First-principles data

Al single atom + V_Se(top) + V_Se(bottom), nearest pair, in free-standing 1T-PtSe2 monolayer was studied in r2SCAN+rVV10 (remark: this method missed its lab check), where its Eb at the lowest-energy site, relative to the free atom (positive = bound) equals 5.19 eV, its transition-state energy relative to the isolated atom, for passage through the sheet equals -4.31 eV, its ΔE at the most stable site vs. bulk Al equals -1.45 eV, its energy relative to bulk Al at the transition state for passing through equals -0.58 eV, its energy of the lowest-energy site referenced to the adatom on the pristine sheet equals -3.26 eV and its energy relative to an adatom on the pristine sheet at the transition state for passing through equals -2.38 eV.